Computed values

With BEEF-vdW on rev-vdW-DF2 geometries, we obtain for an ordered monolayer of the phosphonic acid C12H11O3P (R-PO(OH)2 → RPO3H* + ½ H2, R = biphenyl-4-yl) on clean TiN(100) surface (remark: not checked against measurements; a small difference, which magnifies errors) a reaction energy per added molecule (on going from 3.20 to 3.74 per nm², negative if favourable) of -3.0 eV and a reaction energy per added molecule (on going from 3.74 to 4.48 per nm², negative if favourable) of -0.7 eV.

With r2SCAN+rVV10, we obtain for individual Y atom on a free-standing 1H-WS2 membrane with a hole of one W atom and the six S atoms bonded to it (at the transition state for passing through) a distance from the sheet's mid-plane of 0.00 Å, a Bader charge of Y of 1.58 e, a Hirshfeld moment of Y of 0.10 μB, a net spin moment of 1 μB, a shortest Y-W distance of 3.10 Å and a deformation energy of the sheet of 0.12 eV.